Relaxed structures from a DFT study of the aqueous cleavage of the Ga-O bond of [Ga(OH)3-OSi(OH)3]⁻ (a cluster model of a silicate of Ga) by HF2⁻; 3 further explicit waters

They can include metastable forms and fragments. Learned potentials proposed many of the starting structures.

An intermediate (2 F, 1 Ga, 13 H, 10 O and 1 Si atoms, charge -2, singlet), relaxed in B3LYP-D4 in a continuum of water:
27
pbc="F F F"
O 3.051 0.813 -0.248
Si 1.587 0.705 0.495
O 0.737 2.054 0.076
O 1.994 0.727 2.089
O 0.769 -0.634 0.141
Ga -0.488 -1.254 -1.078
O -0.064 0.258 3.785
O -0.519 -3.085 -1.435
O -1.882 -0.12 -1.637
F -2.126 0.116 2.262
F 0.563 -0.856 -2.685
O -1.941 1.809 0.257
O -1.707 -1.755 0.619
O 2.72 0.568 -2.938
H 3.013 0.772 -1.237
H -0.255 2.005 0.164
H 1.257 0.547 2.729
H 0.028 -0.611 4.204
H -0.053 -3.248 -2.268
H -1.644 0.26 -2.496
H -0.882 0.185 3.207
H -1.993 1.15 -0.486
H -2.044 1.244 1.066
H -1.887 -1.004 1.279
H -2.576 -2.1 0.365
H 1.877 0.041 -2.885
H 2.467 1.41 -3.346

An intermediate (2 F, 1 Ga, 13 H, 10 O and 1 Si atoms, charge -2, singlet), relaxed in B3LYP-D4 in a continuum of water:
27
pbc="F F F"
O -1.455 0.17 2.802
Si -1.013 -0.779 1.558
O -2.243 -0.859 0.471
O -0.597 -2.229 2.178
O 0.319 -0.238 0.729
Ga 1.02 -1.632 -1.071
O 2.399 -0.392 -1.193
O 1.115 -2.901 0.308
O -0.706 -1.213 -1.695
F 1.528 -2.746 -2.51
F 0.003 2.258 0.198
O 2.521 2.289 -0.693
O -1.796 2.715 1.996
O -1.049 1.49 -2.148
H -1.655 1.122 2.59
H -1.879 -1.033 -0.439
H 0.058 -2.677 1.563
H 2.97 -0.633 -1.937
H 1.154 -3.793 -0.066
H -0.928 -1.767 -2.459
H 1.61 2.419 -0.342
H 2.529 1.321 -0.895
H 0.269 0.733 0.47
H -1.464 3.359 2.639
H -1.088 2.65 1.295
H -0.687 1.851 -1.305
H -0.935 0.517 -2.044

The products' complex (2 F, 1 Ga, 13 H, 10 O and 1 Si atoms, charge -2, singlet), relaxed in B3LYP-D4 in a continuum of water:
27
pbc="F F F"
O -2.307 -3.147 -0.372
Si -1.666 -1.635 -0.459
O -2.034 -1.172 -1.981
O -0.048 -1.743 -0.213
O -2.354 -0.667 0.656
Ga 0.647 1.593 1.097
O -0.897 0.987 2.013
O 1.074 -1.871 2.457
O 1.438 0.42 -0.19
F -0.508 2.335 -0.28
F 1.777 0.726 2.487
O 1.406 3.27 1.426
O 1.659 0.62 -2.848
O -1.045 1.229 -2.599
H -2.291 -3.589 0.49
H -1.703 -0.267 -2.252
H 0.51 -0.904 -0.258
H -0.616 0.53 2.819
H -1.774 -0.027 1.193
H 2.248 0.059 0.201
H 1.631 0.548 -1.852
H -0.124 1.007 -2.87
H 2.071 3.178 2.124
H 0.639 -1.943 1.585
H 1.82 -0.283 -3.158
H 1.355 -0.926 2.501
H -0.908 1.669 -1.719
